DFT results

At the r2SCAN with HSE06 band edges level, an Ag antisite on the In site (Ag_{In}) in cubic spinel AgIn₅S₈ (space group F4̄3m) (Wyckoff position 4c at (0.25, 0.25, 0.25), growth conditions giving the defect its lowest formation energy) (remark: further charges may be stable) shows an energy of defect formation with the Fermi level at the gap centre of 1.06 eV.
At the r2SCAN with HSE06 band edges level, a Ba antisite on the Bi site (Ba_{Bi}) in orthorhombic Ba₂Bi₂O₇ (space group Imma) (Wyckoff position 4d (0.25, 0.25, 0.75)) shows an unpaired-spin count for q = +1 of 2 and an unpaired-spin count for q = 0 of 1.
At the r2SCAN+rVV10 with HSE06 band edges level, a Cd antisite on the Te site (Cd_{Te}) in monoclinic MgCd₂Te₃ (space group Cc) (under growth conditions most conducive to the defect, on the 4a site at (0.38, 0.42, 0.13)) (remark: further charges may be stable) shows an energy of defect formation with the Fermi level at the gap centre of 2.54 eV.
According to r2SCAN, the (110) surface of CuIrSiS4 (space group Imma) (ending in half a plane of Cu over 2 S) has an out-of-plane displacement of outer copper atoms (positive away from the slab centre) of -0.76 angstrom.
According to r2SCAN on a learned potential's paths, Moᵢ migration in A15 Mo₃Al (path: the easiest) has a migration energy of 0.51 eV.
At the HSE06 level, a substitutional In impurity at the Cd site (In_{Cd}) in orthorhombic ordered Cd₀.₂Zn₀.₈Te₀.₈S₀.₂ (space group Imm2) shows a transition level ε(+/0) measured from the VBM of 1.67 eV, a transition level ε(+/0) measured down from the CBM of 0.34 eV, a transition level ε(0/−) measured from the VBM of 1.68 eV and a transition level ε(0/−) measured down from the CBM of 0.33 eV.
At the r2SCAN+U level, the (100) surface of MnFe(PO4)2 (space group Pmn21) (ending in 2 O over MnFeP2O4) shows a directionally averaged tensile surface stress of -0.2 N/m.
At the r2SCAN level, the (010) surface of orthorhombic-I HfO2 (space group Pbca) (ending in O over Hf, O and O) shows a γ_surf of 2.07 J/m².
At the DD-RSH-CAM level, a substitutional N impurity at the S site (N_{S}) in monoclinic KCu₄AsS₄ (space group P2₁) (Wyck. 2a, frac. coords. 0.04 0.44 0.6) shows a transition level ε(0/−) measured from the VBM of 0.61 eV and a transition level ε(0/−) measured down from the CBM of 2.18 eV.
At the r2SCAN+U level, the (110) surface of CuNiO2 (space group C2/m) (ending in O over CuNi) shows a γ_surf of 1.78 J/m².
According to r2SCAN, the (100) surface of SrCu(OH)4·H2O (space group P2/c) (ending in half a plane of O over H and H) has an out-of-plane displacement of outer oxygen atoms (positive away from the slab centre) of -0.46 angstrom.
At the r2SCAN level, monoclinic Tl₂Zn(SO₄)₂·6H₂O(100) (space group P2₁/c) (outermost layer O, subsurface O and TlH) shows an out-of-plane displacement of outer oxygen atoms (positive away from the slab centre) of -0.14 angstrom.
At the r2SCAN level, a substitutional In impurity at the Ga site adjacent to a substitutional Cd impurity at the Ga site (In_{Ga}–Cd_{Ga}) in wurtzite gallium nitride shows a lowest energy found at a separation of 4.5 Å relative to the nearest-neighbor pair (charge state -1) of -0.08 eV.
According to r2SCAN with HSE06 band edges, a native Ta interstitial (Taᵢ) in rhombohedral AgTaO₃ (silver tantalate) (space group R3̄c) has a zero-phonon energy for hole capture at a centre of charge +4 of 2.87 eV, a relaxation energy for hole capture in charge state +4 of 0.66 eV, a mean energy of the phonons coupled to hole capture by a centre of charge +4 of 50 meV, a Huang–Rhys factor (lower bound) for hole capture in the +4 charge state of 13.2, a classical hole capture barrier (q = +4) of 1.83 eV and a peak photon energy emitted if hole capture by the +4 charge state is radiative of 2.20 eV.
At the r2SCAN with HSE06 band edges level, a substitutional La impurity at the Ca site (La_{Ca}) in γ-dicalcium silicate (space group Pnma) (Wyckoff position 4c at (0.22, 0.25, 0.49), growth conditions giving the defect its lowest formation energy) (remark: further charges may be stable) shows a defect formation energy ΔHD,q (q = +1, EF = EV) of -3.95 eV.
At the r2SCAN with HSE06 band edges level, a substitutional Fe impurity at the Li site (Fe_{Li}) in triclinic Li₂W₂O₇ (lithium ditungstate) (space group P1̄) (on the 2i (0.14, 0.5, 0.77) site) (remark: further charges may be stable) shows an unpaired-spin count for q = +3 of 4, an unpaired-spin count for q = +2 of 5, an unpaired-spin count for q = +1 of 4 and an unpaired-spin count for q = 0 of 3.